First-principles data

| Formula | Case | Theory | Remark | Result |
|---|---|---|---|---|
| Co at the Σ5 (210)[001] symmetric tilt grain boundary in fcc Ir | substituting for Ir, 3.03 solute atoms per nm² | PBEsol + Landauer transport | the same calculation in r2SCAN missed its lab check on pure metals' clean boundaries; what a magnetic solute adds depends strongly on the functional; may not be converged | specific resistance added to the clean boundary's 0.103 fΩ m²; specific resistance 0.551 fΩ m²; mean electron reflection probability 53.2 %; Landauer conductance per area 0.9659 ×10¹⁵ S/m² |
| interstitial N at the Σ3 (112)[1-10] symmetric tilt grain boundary in CsCl-type RuAl | 4.59 solute atoms per nm² | LAK + Landauer transport | the same calculation in r2SCAN missed its lab check on pure metals' clean boundaries | specific resistance added to the clean boundary's 1.59 fΩ m²; specific resistance 2.29 fΩ m²; mean electron reflection probability 75.7 %; Landauer conductance per area 0.3311 ×10¹⁵ S/m² |
| interstitial C at the asymmetric 86° grain boundary (8 -9 1 5)/(4 -3 -1 -15) in hcp Ru | site ranked 44 of 84 from the most stable by a learned potential, 0.97 solute atoms per nm² | PBEsol + Landauer transport | the same calculation in r2SCAN missed its lab check on pure metals' clean boundaries | specific resistance added to the clean boundary's 0.027 fΩ m²; specific resistance 0.842 fΩ m²; mean electron reflection probability (incident from the (8 -9 1 5) grain) 55.0 %; mean electron reflection probability (incident from the (4 -3 -1 -15) grain) 60.8 %; Landauer conductance per area 0.6872 ×10¹⁵ S/m² |
| interstitial carbon at the 48.9° (1 -4 0)/(-10 -2 7) asymmetric Σ51 grain boundary in bcc Mo | site ranked 3 of 123 from the most stable by a learned potential, 0.81 solute atoms per nm² | r2SCAN + Landauer transport | this method missed its lab check on pure metals' clean boundaries | specific resistance added to the clean boundary's 0.037 fΩ m²; specific resistance 1.06 fΩ m²; mean electron reflection probability (incident from the (1 -4 0) grain) 57.2 %; mean electron reflection probability (incident from the (-10 -2 7) grain) 55.1 %; Landauer conductance per area 0.5317 ×10¹⁵ S/m² |
| S at the Σ11 STGB (boundary plane (332), tilt axis [1-10]) in fcc Cu | interstitial, 0.83 solute atoms per nm² | r2SCAN + Landauer transport | this method missed its lab check on pure metals' clean boundaries; may not be converged | specific resistance added to the clean boundary's 0.096 fΩ m²; specific resistance 0.279 fΩ m²; mean electron reflection probability 23.8 %; Landauer conductance per area 0.8544 ×10¹⁵ S/m² |
| H at the asymmetric 52.2° grain boundary (3 -4 0)/(2 -11 10) (Σ75) in fcc Rh | lowest arrangement found, 3.69 solute atoms per nm² | r2SCAN + Landauer transport | this method missed its lab check on pure metals' clean boundaries | specific resistance added to the clean boundary's 0.014 fΩ m²; specific resistance 0.428 fΩ m²; mean electron reflection probability (incident from the (3 -4 0) grain) 50.2 %; mean electron reflection probability (incident from the (2 -11 10) grain) 49.6 %; Landauer conductance per area 1.166 ×10¹⁵ S/m² |
| substitutional S on the Al site of the Σ9(221)[1-10] symmetric tilt grain boundary in CsCl-type NiAl | 4.06 solute atoms per nm² | LAK + Landauer transport | the same calculation in r2SCAN missed its lab check on pure metals' clean boundaries; a lower structure may exist; the solute changed the boundary's structure; may not be converged | specific resistance added to the clean boundary's 0.15 fΩ m²; specific resistance 1.33 fΩ m²; mean electron reflection probability 58.4 %; Landauer conductance per area 0.4404 ×10¹⁵ S/m² |
| twinned bicrystal of MnP-type NiSi with carbon in the interstices of its (110) twin boundary | 1.47 solute atoms per nm² | PBEsol + Landauer transport | the same calculation in r2SCAN missed its lab check on pure metals' clean boundaries | specific resistance added to the clean boundary's 0.45 fΩ m²; specific resistance 1.59 fΩ m²; mean electron reflection probability 49.6 %; Landauer conductance per area 0.3112 ×10¹⁵ S/m² |